Computed values

Formula, Space group, Functional, Result
Rh4Hf3Ge2Si2, Immm, r2SCAN, states at the Fermi level 0.43 per eV per atom
Li3B5O10H2, P41212, r2SCAN, bulk over shear modulus 1.95; longitudinal sound speed 7.46 km/s; transverse sound speed 4.11 km/s; mean sound speed 4.58 km/s; Debye temperature 670 K; minimum lattice thermal conductivity 2.1 W/(m K)